{"compound": "Ge2SiSn", "space_group": "I-42d, tetragonal", "system": "(110) surface plane, 8.2 Å film with H-terminated surfaces", "method": "PBEsol", "nucleus-to-nucleus film thickness excluding hydrogen atoms [Å]": 6.344, "minimum pair distance r_min (H atoms omitted) [Å]": 2.382}
{"compound": "HFeSe2", "space_group": "Pnma", "method": "PBEsol", "mean atomic volume [Å^3/atom]": 14}
{"compound": "NiPt", "space_group": "P-6m2", "system": "(11-20) surface, 6.7 Å film", "method": "vdW-DF-cx", "magnetic moment [μ_B/atom]": 0.5}
{"compound": "BrKO3", "space_group": "R3m, rhombohedral", "system": "(11-20) surface plane, 12.1 Å slab", "method": "r2SCAN", "E_vac − E_VBM [eV]": 6.8}